## K3NbO2S2 (space group Fmm2)
SCAN results
hole effective mass mh* harmonically averaged over directions: 2.151 m_e

## Cs2AgFeCl6 (space group Fm-3m)
r2SCAN+rVV10 results
remark: not the ground state; doubtful
hole effective mass mh* harmonically averaged over directions: 0.738 m_e

## Hf₂S₃Se (space group Pm, no. 6), two-dimensional (2D) nanosheet, 1 layer thick
r2SCAN+rVV10 results
hole effective mass mh* harmonically averaged over directions: 0.244 m_e

## Cd₂BiSbAs₂O₁₀ (space group P1, no. 1)
r2SCAN results
hole effective mass mh* harmonically averaged over directions: 1.634 m_e
optical transition energy (median): 7.820 eV
mixing enthalpy with respect to P-1 CdBiAsO₅ and P-1 CdSbAsO₅: -2.356 meV atom⁻¹